Simulation summary

Q: What does TPSS give for tetragonal CdZnHfSe₄ [I4̄, tetragonal]?
A: The electron effective mass m* is 0.54 m0.

Task: estimate the GGA-PBEsol result for monoclinic ordered AlGaS₂.₅Se₀.₅ [C2, monoclinic] ((001) biaxial strain, ε = -1.5%).
Answer: hole conductivity effective mass (directional harmonic mean) 0.598 m0, strain energy 5.376 meV atom⁻¹ and mean in-plane normal stress in the tension-positive convention -3.130 GPa

Q: What does GGA-PBEsol give for tetragonal CaAg₆Si₂ [P4/mmm, tetragonal] (remark: doubtful)?
A: The S-wave velocity of the polycrystalline material is 2.202 km s⁻¹ and the θD from the mean sound velocity is 281.0 K.

Task: estimate the rSCAN result for LiICl2 [P63/mmc] (at 1 GPa).
Answer: electron effective mass m* 0.53 m0

Task: estimate the PBEsol+SOC result for cubic VCo₂Pb [Fm3̄m, cubic].
Answer: magnetic moment per atom 0.74 μB/atom

Q: What does PET-OMat-S (machine-learned potential) give for Hf2Ir2Co2InGa [P-4m2]?
A: The lowest optical phonon frequency at Γ (imaginary shown as negative) is 85.68 1/cm.

Q: What does MACE-MPA-0 (machine-learned potential) give for tetragonal YS₂ [P4₂/mnm, tetragonal]?
A: The formation energy is -1.31 eV/atom.

Task: estimate the GGA-PBEsol result for tetragonal Zr₂FeIr₂CoAl₂ [P4̄m2, tetragonal] (uniaxially strained by +1.5% along [001]).
Answer: average transverse strain -0.546 %

Task: estimate the r²SCAN result for trigonal FeCoSi [P3m1, trigonal] (+2% equibiaxial strain in (112̄0), other strain components zero).
Answer: mean density of states in a window of roughly ±0.2 eV centred on EF 0.271 states/eV per atom, electron spin polarization in an energy window around EF 74.09 % and maximum local spin moment 2.879 Bohr magnetons

Task: estimate the WC result for trigonal BaSi₂ [P3̄m1, trigonal] ((112̄0) biaxial strain, ε = -1.5%).
Answer: mean density of states in a window of roughly ±0.2 eV centred on EF 0.289 states/eV per atom and Fermi-surface average of vF 6.179 10⁵ m/s

Task: estimate the RPA@r2SCAN result for tetragonal ZrIr₂Pd [P4/mmm, tetragonal].
Answer: formation energy -0.73 eV/atom

Q: What does PET-MAD-S 1.6 (machine-learned potential) give for RaAgSH [P4/nmm]?
A: The lowest optical phonon frequency at Γ (imaginary shown as negative) is 40.92 1/cm.

Q: What does PBE0 give for rhombohedral ordered Cd₀.₅Hg₀.₅S₀.₂₅Se₀.₇₅ [R3m, rhombohedral]?
A: The calculated lowest direct bandgap is 1.086 eV.

Task: estimate the HSE result for orthorhombic FeCo₂B₄ [Immm, orthorhombic].
Answer: calculated Eg 0.00 eV

Q: What does PET-OMat-S (machine-learned potential) give for trigonal MoReGaC [P3̄m1, trigonal]?
A: The B0 is 184 GPa.

Task: estimate the HSE result for Sr2Ge3Se8 [C2/m].
Answer: calculated lowest direct bandgap 0.660 eV